First-principles data

Ca$_{3}$PdSi$_{3}$ in Cmcm
functional: r²SCAN
N_3d(E$_{F}$) of Ca in states/(eV·Ca atom): 0.22
N_4d(E$_{F}$) of Pd in states/(eV·Pd atom): 0.16
N_3p(E$_{F}$) of Si in states/(eV·Si atom): 0.27

LaPt$_{4}$Si in Cmcm
functional: r²SCAN
average QTAIM atomic volume of La: 18.4 Å³
average QTAIM atomic volume of Pt: 19.8 Å³
average QTAIM atomic volume of Si: 8.4 Å³

Cs$_{2}$ThU$_{3}$O$_{12}$ in R-3m
functional: r2SCAN shifted to the HSE06 gap
RI (long-wavelength limit): 1.94
optical dielectric constant: 3.75
real refractive index (589 nm): 1.99
long-wavelength refractive-index anisotropy: 0.002
birefringence value (Δn) at λ = 589 nm: 0.010
ν$_{d}$: 23

MgTaRhIr in I-4m2
functional: r²SCAN
plasma energy: 4.64 eV
root mean square (RMS) electron velocity on the Fermi surface: 6.88 ×10⁵ m/s
product of resistivity and mean free path: 15.9 ×10⁻¹⁶ Ω m²
minimum plasma frequency: 1.55 eV
plasma frequency along the direction where it is highest: 7.72 eV
figure of merit ρλ along the optimal transport axis: 5.87 ×10⁻¹⁶ Ω m²